Crystal & System & Functional & Remark & Bader charge on Hf in the ground state [e] & Bader atomic charge q(Hf) in the core-hole final state, hole charge counted [e] \\
\hline
F-terminated amorphous HfO₂ (6.7 F nm⁻²) & surface Hf atom (bonded to 6 O, and to F of the adsorbate; 3.7 Å below the adsorbate-free surface's top heavy atom) beside intact adsorbed WF6, coverage 0.84 per nm² & r²SCAN on r²SCAN+rVV10 geometries & one small patch, and a learned potential made the glass; the surface is metastable, as it has a lower form; a bond of the surface opens & 2.66 & 2.81 \\